Relaxed structures from a DFT study of these cases:
- HfCl4 adsorbed on a full inhibitor layer of butanethiol (bound by BuSH + OH* → C4H9S* + H2O; 3.8 per nm²) on hydroxylated monoclinic HfO2(-111), with 2.3 terminal OH and 2.3 bridging OH per nm²
- the reaction [C4H9S]* + HfCl4 → Cl* + [C4H9S]HfCl3* at a full inhibitor layer of butanethiol (bound by BuSH + OH* → C4H9S* + H2O; 3.8 per nm²) on hydroxylated monoclinic HfO2(-111), with 2.3 terminal OH and 2.3 bridging OH per nm²
- the reaction O-H* + HfCl4 → O-HfCl3* + HCl at a full inhibitor layer of butanethiol (bound by BuSH + OH* → C4H9S* + H2O; 3.8 per nm²) on hydroxylated monoclinic HfO2(-111), with 2.3 terminal OH and 2.3 bridging OH per nm²
- HfCl4 adsorbed on a full inhibitor layer of butanethiol (bound by BuSH + OH* → C4H9S* + H2O; 3.8 per nm²), less one molecule per cell, on hydroxylated monoclinic HfO2(-111), with 2.3 terminal OH and 2.3 bridging OH per nm²
- the reaction O-H* + HfCl4 → O-HfCl3* + HCl at a full inhibitor layer of butanethiol (bound by BuSH + OH* → C4H9S* + H2O; 3.8 per nm²), less one molecule per cell, on hydroxylated monoclinic HfO2(-111), with 2.3 terminal OH and 2.3 bridging OH per nm²
- the reaction [C4H9S]* + HfCl4 → Cl* + [C4H9S]HfCl3 at a full inhibitor layer of butanethiol (bound by BuSH + OH* → C4H9S* + H2O; 3.8 per nm²), less one molecule per cell, on hydroxylated monoclinic HfO2(-111), with 2.3 terminal OH and 2.3 bridging OH per nm²

They can include metastable forms and reference structures, such as a clean host or a free molecule. Learned potentials proposed many of the starting structures, and made any amorphous part.

A slab (C20H52Hf36O73S5), relaxed in r2SCAN+rVV10 with the first 45 atoms held:
186
Lattice="11.8704 0 0 -4.9449 11.0328 0 0 0 30" pbc="T T F"
H 5.751 0.775 6.004
H 0.148 4.439 6
H 6.411 8.122 6.001
O 6.536 0.742 6.556
O 0.933 4.409 6.553
O 7.196 8.091 6.554
H 7.313 2.317 6.789
H 1.708 5.995 6.787
H -3.897 9.674 6.787
O 7.827 3.063 7.194
O 2.221 6.74 7.193
O -3.384 10.418 7.194
O 10.59 0.437 7.717
O 4.985 4.115 7.717
O -0.62 7.793 7.717
O 4.18 0.523 7.891
O -1.425 4.201 7.891
O 4.84 7.878 7.891
O 1.743 1.992 8.309
Hf 9.5 2.307 8.263
O 8.008 5.67 8.308
Hf 3.895 5.984 8.263
O 2.403 9.348 8.307
Hf -1.71 9.662 8.263
Hf 6.26 0.164 8.485
O 8.253 0.694 8.528
Hf 3.756 2.563 8.468
Hf 0.655 3.841 8.484
O 2.648 4.372 8.528
Hf -1.849 6.241 8.467
Hf 6.92 7.519 8.484
O -2.957 8.05 8.527
Hf 4.416 9.918 8.467
Hf 0.508 0.409 8.787
Hf 6.774 4.087 8.787
Hf 1.168 7.764 8.787
O 5.817 2.115 9.188
O 0.213 5.793 9.187
O 6.478 9.47 9.187
O -0.555 2.245 9.378
O 5.71 5.923 9.378
O 0.105 9.6 9.378
O 8.502 3.201 9.729
O 2.897 6.879 9.728
O -2.708 10.556 9.728
O 3.715 2.784 10.432
O -1.902 6.465 10.428
O 4.365 10.131 10.438
O 6.626 0.162 10.815
O 1.015 3.838 10.779
O 7.28 7.52 10.794
O 6.467 3.975 10.947
O 0.858 7.663 10.946
O 0.194 0.292 10.951
Hf 5.499 1.98 11.292
Hf -0.107 5.653 11.276
Hf 6.154 9.332 11.287
O -1.393 4.09 11.537
O 4.222 0.413 11.563
Hf -0.278 2.293 11.57
Hf 5.998 5.967 11.566
O 4.88 7.758 11.577
Hf 0.382 9.653 11.611
O 9.628 1.664 11.714
Hf 8.522 3.501 11.739
O 4.036 5.356 11.729
Hf 2.9 7.178 11.745
O -1.581 9.037 11.723
Hf -2.693 10.869 11.739
Hf 8.364 0.1 12.012
Hf 2.752 3.797 11.978
Hf -2.845 7.466 11.987
O 1.764 1.813 12.308
O 8.034 5.476 12.325
O 2.412 9.151 12.342
O 7.244 1.963 12.545
O 1.622 5.639 12.502
O -3.968 9.316 12.535
O -1.072 6.615 12.836
O 4.53 2.921 12.86
O 5.173 10.223 12.875
O -0.249 2.674 13.571
O 6.07 6.352 13.609
O 0.408 10.005 13.663
O 8.851 3.593 13.883
O 3.19 7.228 13.893
O -2.355 10.947 13.865
O 2.409 3.686 14.052
O -3.205 7.328 14.082
O 3.041 10.997 14.106
Hf 1.457 1.728 14.443
Hf 7.797 5.366 14.476
Hf 2.135 9.045 14.48
Hf 7.637 1.975 14.73
Hf -3.534 9.356 14.708
O 0.246 0.111 14.774
Hf 4.501 3.247 14.805
O 6.506 3.809 14.826
Hf 2 5.625 14.773
Hf -1.09 6.872 14.782
Hf 5.193 10.541 14.821
O 0.034 5.058 14.903
O 5.686 1.416 15.049
O 9.743 1.485 15.036
Hf 4.983 7.197 15.047
O 0.912 7.46 14.971
O 6.416 8.727 15.068
Hf -1.313 3.481 15.153
O -1.51 8.841 15.175
Hf -0.708 10.911 15.194
O 4.069 5.248 15.253
O 3.247 1.757 15.515
O 3.952 8.985 15.523
O -2.334 5.388 15.573
O 0.414 2.642 16.093
H 1.006 3.299 16.532
S 1.221 10.173 16.737
S 6.441 6.107 16.812
S 8.666 2.501 17.059
S -2.591 10.184 17.056
H 6.212 9.913 17.167
H 10.732 0.62 17.267
S 2.107 5.135 17.28
H -0.324 5.236 17.39
H 7.734 8.106 17.355
H 1.342 1.303 17.501
H 5.725 2.885 17.48
H -0.094 8.314 17.506
C 7.193 7.354 17.928
H 1.629 8.106 17.886
C 0.8 8.819 17.883
C 5.963 10.738 17.85
H 3.844 10.239 17.979
C 1.524 0.41 18.093
H 7.598 4.365 18.13
C 0.49 5.247 18.126
C 7.648 3.303 18.335
C 6.253 2.718 18.429
H 9 6.334 18.442
H 6.349 7.851 18.41
H 6.31 1.631 18.548
H 0.207 3.171 18.634
H 0.448 6.215 18.626
C 4.704 10.388 18.635
H 3.504 2.735 18.828
C -4.707 10.978 18.764
H 2.257 0.665 18.86
C 8.113 6.716 18.958
C 0.281 4.136 19.147
H 4.845 9.474 19.22
H -0.306 10.086 19.202
H 9.396 0.161 19.329
H 8.176 3.16 19.282
H -1.816 4.568 19.3
C 0.546 9.398 19.266
H -4.516 10.074 19.348
H 5.301 4.403 19.365
H 7.617 5.852 19.41
H -0.043 0.72 19.489
C 5.448 3.336 19.566
H 1.411 9.993 19.578
C 4.099 2.655 19.742
H -2.949 8.592 19.662
H 1.157 4.075 19.801
H -0.54 7.672 19.927
H 4.231 1.593 19.969
C -0.979 4.365 19.975
C -3.349 7.665 20.085
H 10.317 2.301 20.255
C 0.256 8.322 20.305
H 1.14 7.686 20.431
H 6.026 3.266 20.495
H 3.521 3.105 20.552
H -0.849 5.267 20.585
H -2.525 7.201 20.635
H 6.525 8.406 20.584
C -1.325 3.179 20.863
C 7.392 7.952 21.067
H -0.491 2.92 21.521
H 9.676 3.385 21.491
H 7.053 7.027 21.541
H -1.075 9.502 21.536
C -0.165 8.907 21.645
H 7.717 8.632 21.857
H 0.612 9.56 22.05
H -0.363 8.126 22.381

A slab (C20Cl4H52Hf37O73S5), relaxed in r2SCAN+rVV10 with the first 45 atoms held:
191
Lattice="11.8704 0 0 -4.9449 11.0328 0 0 0 32.5" pbc="T T F"
H 5.751 0.775 6.004
H 0.148 4.439 6
H 6.411 8.122 6.001
O 6.536 0.742 6.556
O 0.933 4.409 6.553
O 7.196 8.091 6.554
H 7.313 2.317 6.789
H 1.708 5.995 6.787
H -3.897 9.674 6.787
O 7.827 3.063 7.194
O 2.221 6.74 7.193
O -3.384 10.418 7.194
O 10.59 0.437 7.717
O 4.985 4.115 7.717
O -0.62 7.793 7.717
O 4.18 0.523 7.891
O -1.425 4.201 7.891
O 4.84 7.878 7.891
O 1.743 1.992 8.309
Hf 9.5 2.307 8.263
O 8.008 5.67 8.308
Hf 3.895 5.984 8.263
O 2.403 9.348 8.307
Hf -1.71 9.662 8.263
Hf 6.26 0.164 8.485
O 8.253 0.694 8.528
Hf 3.756 2.563 8.468
Hf 0.655 3.841 8.484
O 2.648 4.372 8.528
Hf -1.849 6.241 8.467
Hf 6.92 7.519 8.484
O -2.957 8.05 8.527
Hf 4.416 9.918 8.467
Hf 0.508 0.409 8.787
Hf 6.774 4.087 8.787
Hf 1.168 7.764 8.787
O 5.817 2.115 9.188
O 0.213 5.793 9.187
O 6.478 9.47 9.187
O -0.555 2.245 9.378
O 5.71 5.923 9.378
O 0.105 9.6 9.378
O 8.502 3.201 9.729
O 2.897 6.879 9.728
O -2.708 10.556 9.728
O 3.714 2.789 10.436
O -1.904 6.459 10.427
O 4.36 10.112 10.432
O 6.621 0.154 10.82
O 1.025 3.846 10.788
O 7.272 7.516 10.796
O 6.462 3.984 10.947
O 0.859 7.652 10.946
O 0.202 0.296 10.952
Hf 5.487 1.988 11.308
Hf -0.104 5.652 11.274
Hf 6.158 9.328 11.275
O -1.393 4.096 11.531
O 4.22 0.408 11.562
Hf -0.276 2.301 11.562
Hf 5.989 5.97 11.602
O 4.883 7.756 11.604
Hf 0.38 9.643 11.6
O 9.628 1.673 11.695
Hf 8.518 3.511 11.728
O 4.033 5.351 11.726
Hf 2.91 7.163 11.75
O -1.588 9.033 11.703
Hf -2.691 10.865 11.739
Hf 8.363 0.113 11.991
Hf 2.773 3.784 11.999
Hf -2.85 7.468 11.982
O 1.78 1.82 12.315
O 8.009 5.491 12.322
O 2.426 9.12 12.345
O 7.249 1.98 12.524
O 1.619 5.639 12.533
O -3.979 9.305 12.542
O -1.078 6.617 12.83
O 5.192 10.254 12.836
O 4.535 2.92 12.883
O -0.227 2.687 13.555
O 0.395 9.96 13.639
O 5.992 6.303 13.695
O -2.364 10.912 13.843
O 8.85 3.601 13.86
O 3.233 7.145 13.952
O 3 11.016 14.047
O 2.485 3.736 14.1
O -3.226 7.32 14.076
Hf 1.452 1.708 14.43
Hf 7.787 5.348 14.457
Hf 2.123 9.044 14.457
Hf 7.622 1.971 14.698
Hf -3.529 9.343 14.717
O 0.259 0.099 14.769
O 6.504 3.789 14.783
Hf 1.971 5.63 14.769
Hf -1.101 6.865 14.772
Hf 5.208 10.58 14.759
O 9.726 1.495 14.935
Hf 4.516 3.212 14.896
O 0.033 5.056 14.888
O 5.678 1.387 14.982
O 0.914 7.449 14.979
Hf -1.327 3.473 15.139
Hf 4.981 7.254 15.191
O 6.426 8.729 15.165
O -1.526 8.819 15.168
Hf -0.708 10.893 15.171
O 3.968 9.074 15.349
O 3.228 1.715 15.45
O -2.323 5.378 15.548
O 4.027 5.236 15.702
O 0.374 2.574 16.064
H 0.931 3.182 16.596
S 1.225 10.154 16.717
S 6.669 5.99 16.792
S 8.789 2.469 17.018
H 8.112 7.886 17.05
S -2.471 10.258 17.028
S 1.837 4.995 17.267
H 1.546 1.404 17.538
Cl 4.986 2.948 17.546
H 6.507 10.072 17.503
H 1.328 7.923 17.619
Cl 3.931 7.612 17.671
H 10.965 0.719 17.781
H -0.391 5.671 17.768
C 7.638 7.204 17.756
H -0.266 8.672 17.881
C 0.814 8.834 17.924
H -2.461 6.045 17.977
C 1.857 0.546 18.126
Hf 4.253 5.194 18.11
H 7.326 3.909 18.314
H 6.918 7.782 18.338
C 6.34 10.829 18.283
H -0.774 3.392 18.438
C 0.402 5.218 18.371
C 8.102 3.184 18.545
C 8.687 6.54 18.632
H 2.72 0.846 18.723
H 4.282 10.309 18.733
H 6.833 1.486 18.927
C 0.724 0.062 19.015
H 8.922 3.715 19.029
H -2.269 8.456 19.045
C -0.062 3.938 19.067
H 0.718 5.953 19.108
H 0.798 3.281 19.215
H 8.213 5.76 19.226
H 2.263 9.747 19.214
C 5.251 10.35 19.232
C 1.272 9.293 19.305
C 7.587 2.079 19.454
C -2.492 7.526 19.577
H 5.468 9.351 19.621
H -3.91 10.196 19.557
H 8.406 1.388 19.678
H 0.607 10.09 19.656
H 0.543 0.83 19.776
Cl 5.671 5.98 19.891
H -1.527 7.101 19.865
Cl 3.094 4.286 20.03
H 2.014 7.388 19.97
H 5.163 11.025 20.088
H -1.572 4.864 20.31
C 1.354 8.179 20.343
C -0.678 4.242 20.431
H 6.151 3.275 20.521
H 0.368 7.727 20.491
H 10.175 2.335 20.625
H 7.581 8.207 20.609
C 7.007 2.635 20.749
C -3.297 7.815 20.838
H 0.037 4.839 21.008
C -1.024 2.977 21.201
H 7.749 3.285 21.229
H 5.812 0.905 21.26
H -0.122 2.402 21.421
H 8.426 6.903 21.421
H -2.787 8.544 21.471
H 2.886 9.115 21.549
C 6.584 1.534 21.71
C 1.892 8.68 21.676
H 7.427 0.886 21.967
H 10.356 3.206 22.149
H 1.244 9.449 22.101
H 1.975 7.867 22.399
H 6.179 1.946 22.635

A slab (C20Cl3H51Hf37O73S5), relaxed in r2SCAN+rVV10 with the first 45 atoms held:
189
Lattice="11.8704 0 0 -4.9449 11.0328 0 0 0 32.5" pbc="T T F"
H 5.751 0.775 6.004
H 0.148 4.439 6
H 6.411 8.122 6.001
O 6.536 0.742 6.556
O 0.933 4.409 6.553
O 7.196 8.091 6.554
H 7.313 2.317 6.789
H 1.708 5.995 6.787
H -3.897 9.674 6.787
O 7.827 3.063 7.194
O 2.221 6.74 7.193
O -3.384 10.418 7.194
O 10.59 0.437 7.717
O 4.985 4.115 7.717
O -0.62 7.793 7.717
O 4.18 0.523 7.891
O -1.425 4.201 7.891
O 4.84 7.878 7.891
O 1.743 1.992 8.309
Hf 9.5 2.307 8.263
O 8.008 5.67 8.308
Hf 3.895 5.984 8.263
O 2.403 9.348 8.307
Hf -1.71 9.662 8.263
Hf 6.26 0.164 8.485
O 8.253 0.694 8.528
Hf 3.756 2.563 8.468
Hf 0.655 3.841 8.484
O 2.648 4.372 8.528
Hf -1.849 6.241 8.467
Hf 6.92 7.519 8.484
O -2.957 8.05 8.527
Hf 4.416 9.918 8.467
Hf 0.508 0.409 8.787
Hf 6.774 4.087 8.787
Hf 1.168 7.764 8.787
O 5.817 2.115 9.188
O 0.213 5.793 9.187
O 6.478 9.47 9.187
O -0.555 2.245 9.378
O 5.71 5.923 9.378
O 0.105 9.6 9.378
O 8.502 3.201 9.729
O 2.897 6.879 9.728
O -2.708 10.556 9.728
O 3.717 2.789 10.435
O -1.894 6.468 10.432
O 4.355 10.124 10.428
O 6.616 0.173 10.807
O 1.021 3.85 10.793
O 7.281 7.503 10.789
O 0.185 0.292 10.944
O 0.859 7.657 10.942
O 6.471 3.978 10.956
Hf 5.489 1.99 11.31
Hf -0.108 5.657 11.284
Hf 6.158 9.327 11.277
O -1.39 4.094 11.539
O 4.217 0.41 11.562
Hf -0.278 2.299 11.562
Hf 6.005 5.962 11.576
O 4.881 7.754 11.57
Hf 0.381 9.654 11.579
O 9.629 1.669 11.704
Hf 8.527 3.504 11.749
O 4.035 5.358 11.737
Hf 2.91 7.188 11.735
O -1.574 9.037 11.726
Hf -2.701 10.86 11.736
Hf 8.358 0.112 11.989
Hf 2.775 3.778 11.998
Hf -2.841 7.466 11.99
O 1.752 1.807 12.287
O 8.054 5.478 12.336
O 2.39 9.164 12.328
O 1.633 5.638 12.53
O -3.968 9.306 12.492
O 7.248 1.97 12.554
O 5.136 10.215 12.839
O 4.515 2.9 12.884
O -1.051 6.633 12.856
O -0.266 2.665 13.581
O 6.085 6.348 13.613
O 0.394 10.009 13.654
O 8.88 3.581 13.907
O 3.182 7.275 13.865
O -2.355 10.956 13.892
O 2.417 3.65 14.083
O -3.168 7.34 14.091
O 3.023 11.004 14.079
Hf 1.396 1.703 14.412
Hf 7.83 5.364 14.49
Hf 2.145 9.066 14.469
O 0.199 0.086 14.666
Hf 7.634 1.987 14.734
Hf 1.993 5.64 14.693
Hf -3.574 9.331 14.734
O 6.5 3.806 14.769
Hf -1.087 6.885 14.817
Hf 5.159 10.53 14.777
Hf 4.507 3.271 14.889
O 0.042 5.056 14.895
O 5.618 1.422 15.002
O 9.719 1.462 15.044
Hf 4.977 7.208 15.03
O 0.925 7.471 14.988
O 6.355 8.738 14.976
Hf -0.685 10.857 15.137
Hf -1.267 3.451 15.221
O 4.01 5.297 15.161
O -1.498 8.894 15.292
O 3.924 8.989 15.547
O -2.304 5.385 15.577
O 3.087 1.728 15.713
O 0.561 2.569 16.117
S 6.466 6.07 16.726
S 1.256 10.307 16.696
S 8.78 2.604 17.042
S -3.322 9.83 17.14
H -0.084 6.593 17.216
H 11.676 0.41 17.365
S 1.915 5.294 17.378
H 1.537 8.037 17.431
H 6.163 9.757 17.423
Hf 2.099 2.659 17.475
Cl 4.503 3.525 17.491
H -0.469 4.904 17.617
C 0.199 5.737 17.845
C 6.944 10.449 17.778
C 1.216 8.956 17.919
H 7.336 7.907 18.07
H 6.996 3.677 18.219
H 8.472 4.642 18.236
H 0.182 8.837 18.248
C 6.854 6.955 18.28
C 8.074 3.635 18.363
H 3.133 9.548 18.615
H 4.972 7.911 18.731
H 7.577 6.322 18.797
Cl 3.16 1.073 18.945
H 4.967 6.175 18.962
H -1.644 7.45 18.99
C 5.575 7.074 19.106
C 2.162 9.307 19.058
Cl 0.404 2.802 19.17
H -2.062 5.767 19.242
H 6.373 0.281 19.313
H 10.133 0.702 19.312
C 0.045 6.136 19.302
C 6.938 10.498 19.298
H 0.735 6.947 19.547
H 0.755 0.191 19.629
C -1.393 6.563 19.587
H 8.152 1.999 19.744
C 8.444 3.055 19.721
H 2.312 8.408 19.668
H 7.267 9.53 19.687
H 4.866 10.048 19.664
H 9.533 3.078 19.834
H 0.314 5.288 19.935
C 1.688 10.455 19.943
C 5.57 10.865 19.856
H 5.777 4.068 20.063
H -0.358 9.764 20.228
C 5.849 7.238 20.6
H 2.523 10.776 20.574
H 6.478 8.113 20.781
C 0.503 10.079 20.822
H 5.99 2.554 20.927
C 6.264 3.613 20.928
C 7.779 3.781 20.889
H 8.041 4.845 20.855
H 6.423 6.372 20.942
C -1.652 6.835 21.061
H 3.907 6.504 21.225
H -2.677 7.175 21.227
H 4.023 8.266 21.163
C 10.561 0.136 21.346
C 4.568 7.353 21.415
H -0.983 7.608 21.443
H 0.173 10.925 21.426
H 11.242 0.966 21.546
H 0.77 9.262 21.498
H 9.575 0.409 21.731
H -1.496 5.932 21.656
H 8.211 3.398 21.82
H 5.836 4.067 21.823
H 5.967 10.305 21.917
H 4.781 7.381 22.485

A slab (C20Cl4H52Hf37O73S5), relaxed in r2SCAN+rVV10 with the first 45 atoms held:
191
Lattice="11.8704 0 0 -4.9449 11.0328 0 0 0 32.5" pbc="T T F"
H 5.751 0.775 6.004
H 0.148 4.439 6
H 6.411 8.122 6.001
O 6.536 0.742 6.556
O 0.933 4.409 6.553
O 7.196 8.091 6.554
H 7.313 2.317 6.789
H 1.708 5.995 6.787
H -3.897 9.674 6.787
O 7.827 3.063 7.194
O 2.221 6.74 7.193
O -3.384 10.418 7.194
O 10.59 0.437 7.717
O 4.985 4.115 7.717
O -0.62 7.793 7.717
O 4.18 0.523 7.891
O -1.425 4.201 7.891
O 4.84 7.878 7.891
O 1.743 1.992 8.309
Hf 9.5 2.307 8.263
O 8.008 5.67 8.308
Hf 3.895 5.984 8.263
O 2.403 9.348 8.307
Hf -1.71 9.662 8.263
Hf 6.26 0.164 8.485
O 8.253 0.694 8.528
Hf 3.756 2.563 8.468
Hf 0.655 3.841 8.484
O 2.648 4.372 8.528
Hf -1.849 6.241 8.467
Hf 6.92 7.519 8.484
O -2.957 8.05 8.527
Hf 4.416 9.918 8.467
Hf 0.508 0.409 8.787
Hf 6.774 4.087 8.787
Hf 1.168 7.764 8.787
O 5.817 2.115 9.188
O 0.213 5.793 9.187
O 6.478 9.47 9.187
O -0.555 2.245 9.378
O 5.71 5.923 9.378
O 0.105 9.6 9.378
O 8.502 3.201 9.729
O 2.897 6.879 9.728
O -2.708 10.556 9.728
O 3.713 2.788 10.436
O -1.904 6.459 10.428
O 4.36 10.112 10.432
O 6.621 0.154 10.819
O 1.024 3.846 10.789
O 7.272 7.516 10.796
O 6.462 3.984 10.947
O 0.859 7.652 10.946
O 0.202 0.296 10.952
Hf 5.488 1.988 11.308
Hf -0.104 5.653 11.275
Hf 6.158 9.328 11.275
O -1.393 4.096 11.532
O 4.221 0.408 11.562
Hf -0.276 2.301 11.562
Hf 5.989 5.97 11.603
O 4.883 7.755 11.604
Hf 0.38 9.643 11.599
O 9.628 1.673 11.695
Hf 8.518 3.511 11.727
O 4.033 5.351 11.726
Hf 2.91 7.162 11.75
O -1.589 9.033 11.702
Hf -2.691 10.864 11.739
Hf 8.362 0.112 11.99
Hf 2.772 3.784 11.999
Hf -2.851 7.468 11.982
O 1.78 1.819 12.316
O 8.009 5.491 12.322
O 2.426 9.12 12.345
O 7.25 1.979 12.524
O 1.619 5.639 12.535
O -3.979 9.305 12.542
O -1.078 6.617 12.831
O 5.192 10.254 12.836
O 4.535 2.921 12.882
O -0.227 2.687 13.555
O 0.394 9.957 13.639
O 5.992 6.303 13.697
O -2.364 10.912 13.844
O 8.85 3.601 13.86
O 3.234 7.145 13.953
O 3 11.017 14.047
O 2.484 3.735 14.1
O -3.227 7.32 14.076
Hf 1.451 1.708 14.431
Hf 7.786 5.348 14.457
Hf 2.122 9.044 14.457
Hf 7.623 1.971 14.697
Hf -3.53 9.343 14.716
O 0.259 0.098 14.768
O 6.504 3.788 14.781
Hf 1.972 5.63 14.77
Hf -1.101 6.865 14.773
Hf 5.207 10.58 14.759
O 9.726 1.495 14.935
Hf 4.516 3.211 14.894
O 0.033 5.056 14.89
O 5.677 1.386 14.978
O 0.915 7.448 14.98
Hf -1.326 3.474 15.14
Hf 4.979 7.254 15.194
O 6.425 8.729 15.166
O -1.527 8.818 15.169
Hf -0.708 10.892 15.171
O 3.967 9.076 15.35
O 3.228 1.715 15.45
O -2.323 5.378 15.547
O 4.026 5.234 15.701
O 0.374 2.574 16.065
H 0.931 3.183 16.596
S 1.225 10.157 16.717
S 6.669 5.989 16.795
S 8.792 2.471 17.019
S -2.47 10.26 17.03
H 8.101 7.893 17.057
S 1.837 4.995 17.271
H 1.544 1.404 17.538
Cl 5.001 2.945 17.54
H 6.51 10.083 17.511
H 1.322 7.928 17.623
Cl 3.931 7.606 17.665
H 10.964 0.725 17.804
H -0.389 5.673 17.776
C 7.632 7.205 17.761
H -0.267 8.685 17.891
C 0.814 8.842 17.928
H -2.463 6.05 17.972
C 1.86 0.549 18.128
Hf 4.254 5.184 18.109
H 7.336 3.913 18.32
H 6.91 7.776 18.347
C 6.345 10.834 18.298
H -0.771 3.394 18.449
C 0.404 5.22 18.378
C 8.112 3.187 18.548
C 8.686 6.542 18.631
H 2.726 0.854 18.719
H 4.293 10.296 18.753
H 6.843 1.492 18.935
C 0.733 0.065 19.024
H 8.935 3.718 19.028
H -2.272 8.458 19.048
C -0.058 3.942 19.077
H 0.722 5.957 19.114
H 0.802 3.286 19.225
H 8.216 5.759 19.225
H 2.275 9.75 19.206
C 5.263 10.343 19.249
C 1.282 9.303 19.305
C 7.6 2.083 19.46
C -2.491 7.525 19.577
H 5.489 9.344 19.633
H -3.898 10.198 19.562
H 8.418 1.391 19.681
H 0.624 10.105 19.657
H 0.557 0.832 19.787
Cl 5.661 5.983 19.894
H -1.522 7.102 19.858
Cl 3.109 4.242 20.022
H 2.008 7.392 19.966
H 5.171 11.013 20.107
H -1.573 4.861 20.321
C 1.363 8.192 20.346
C -0.673 4.248 20.441
H 6.178 3.295 20.531
H 0.373 7.753 20.51
H 10.196 2.333 20.65
H 7.588 8.203 20.621
C 7.024 2.64 20.756
C -3.29 7.806 20.844
H 0.039 4.853 21.012
C -1.005 2.983 21.219
H 7.775 3.275 21.243
H 5.795 0.931 21.254
H -0.096 2.417 21.436
H 8.433 6.89 21.42
H -2.776 8.529 21.481
H 2.925 9.112 21.525
C 6.581 1.539 21.708
C 1.927 8.69 21.67
H 7.411 0.872 21.957
H 1.295 9.47 22.101
H 10.381 3.213 22.169
H 2.01 7.88 22.395
H 6.186 1.95 22.639

A slab (C16ClH43Hf36O73S4), relaxed in r2SCAN+rVV10 with the first 45 atoms held:
173
Lattice="11.8704 0 0 -4.9449 11.0328 0 0 0 32.5" pbc="T T F"
H 5.751 0.775 6.004
H 0.148 4.439 6
H 6.411 8.122 6.001
O 6.536 0.742 6.556
O 0.933 4.409 6.553
O 7.196 8.091 6.554
H 7.313 2.317 6.789
H 1.708 5.995 6.787
H -3.897 9.674 6.787
O 7.827 3.063 7.194
O 2.221 6.74 7.193
O -3.384 10.418 7.194
O 10.59 0.437 7.717
O 4.985 4.115 7.717
O -0.62 7.793 7.717
O 4.18 0.523 7.891
O -1.425 4.201 7.891
O 4.84 7.878 7.891
O 1.743 1.992 8.309
Hf 9.5 2.307 8.263
O 8.008 5.67 8.308
Hf 3.895 5.984 8.263
O 2.403 9.348 8.307
Hf -1.71 9.662 8.263
Hf 6.26 0.164 8.485
O 8.253 0.694 8.528
Hf 3.756 2.563 8.468
Hf 0.655 3.841 8.484
O 2.648 4.372 8.528
Hf -1.849 6.241 8.467
Hf 6.92 7.519 8.484
O -2.957 8.05 8.527
Hf 4.416 9.918 8.467
Hf 0.508 0.409 8.787
Hf 6.774 4.087 8.787
Hf 1.168 7.764 8.787
O 5.817 2.115 9.188
O 0.213 5.793 9.187
O 6.478 9.47 9.187
O -0.555 2.245 9.378
O 5.71 5.923 9.378
O 0.105 9.6 9.378
O 8.502 3.201 9.729
O 2.897 6.879 9.728
O -2.708 10.556 9.728
O 3.713 2.784 10.435
O -1.9 6.463 10.427
O 4.361 10.129 10.438
O 6.623 0.156 10.812
O 1.017 3.836 10.783
O 7.278 7.517 10.794
O 0.197 0.299 10.949
O 6.466 3.974 10.946
O 0.862 7.665 10.946
Hf 5.498 1.979 11.294
Hf -0.104 5.652 11.276
Hf 6.152 9.335 11.289
O -1.392 4.089 11.54
O 4.222 0.414 11.568
Hf -0.277 2.294 11.569
Hf 5.997 5.966 11.559
O 4.881 7.759 11.583
Hf 0.384 9.654 11.613
O 9.627 1.664 11.709
Hf 8.521 3.49 11.734
O 4.037 5.355 11.723
Hf 2.9 7.175 11.744
O -1.577 9.042 11.72
Hf -2.694 10.872 11.74
Hf 8.361 0.102 12.013
Hf 2.754 3.798 11.985
Hf -2.842 7.476 11.979
O 1.764 1.817 12.322
O 8.036 5.47 12.319
O 2.415 9.146 12.355
O 7.239 1.955 12.54
O 1.627 5.64 12.504
O -3.966 9.322 12.52
O -1.066 6.62 12.828
O 4.534 2.924 12.868
O 5.174 10.253 12.867
O -0.256 2.664 13.577
O 6.054 6.324 13.609
O 0.419 10.02 13.666
O 8.854 3.569 13.872
O 3.218 7.213 13.9
O -2.368 10.94 13.871
O 2.43 3.698 14.068
O -3.205 7.326 14.061
O 3.053 11 14.116
Hf 7.809 5.352 14.438
Hf 1.455 1.722 14.455
Hf 2.14 9.043 14.487
Hf -3.547 9.347 14.714
O 0.242 0.115 14.802
Hf 7.639 1.973 14.752
Hf 4.508 3.244 14.816
O 6.509 3.815 14.82
Hf 2.005 5.621 14.802
Hf -1.087 6.87 14.771
Hf 5.185 10.539 14.822
O 0.046 5.054 14.892
Hf 4.981 7.178 15.045
O 0.923 7.456 14.956
O 6.38 8.741 14.963
O 5.681 1.425 15.077
O 9.737 1.489 15.123
Hf -1.31 3.475 15.147
O -1.502 8.837 15.151
Hf -0.715 10.9 15.195
O 4.087 5.258 15.343
O 3.244 1.749 15.52
O -2.321 5.371 15.529
O 3.951 8.971 15.532
O 0.41 2.649 16.099
H 0.998 3.299 16.553
Cl 6.757 6.38 16.67
S 1.2 10.143 16.749
S 8.485 2.591 17.085
S -2.639 10.116 17.052
H 6.198 9.725 17.207
S 2.044 5.152 17.313
H -0.374 5.365 17.309
H 10.624 0.404 17.37
H 6.514 3.928 17.447
H -0.179 8.298 17.422
H 1.136 1.165 17.457
C 0.673 8.808 17.877
C 5.922 10.513 17.922
H 1.499 8.098 17.972
C 1.427 0.319 18.075
C 7.213 3.414 18.106
C 0.395 5.312 18.088
H 3.843 9.893 18.081
H 6.03 1.636 18.332
H 0.026 3.231 18.537
H 0.372 6.266 18.616
H 7.696 4.179 18.719
C 4.706 10.068 18.725
H 2.167 0.673 18.796
C -4.734 10.798 18.806
H -2.03 4.686 18.937
C 6.475 2.405 18.973
H -0.454 10.212 19.019
C 0.052 4.192 19.061
H 4.703 3.617 19.154
C 0.275 9.419 19.211
H 4.921 9.145 19.269
H 7.407 9.886 19.35
H 4.427 10.834 19.453
H -0.084 0.504 19.561
H 7.186 1.882 19.623
C -1.303 4.439 19.72
H -1.177 7.907 19.666
H 1.146 9.898 19.671
H 9.925 2.38 19.847
C 5.39 3.073 19.812
H 0.837 4.111 19.821
H 4.114 1.336 20.008
C -0.343 8.409 20.171
H -1.238 5.32 20.368
H 0.389 7.632 20.419
C 10.071 3.237 20.51
H 5.847 3.826 20.464
C 4.609 2.07 20.649
H 9.117 3.444 21
H -1.593 9.833 21.218
H 5.268 1.519 21.324
H 3.841 2.558 21.252
H -1.083 2.949 21.284
C -0.843 9.073 21.447
H -0.026 9.566 21.979
H -1.296 8.348 22.126
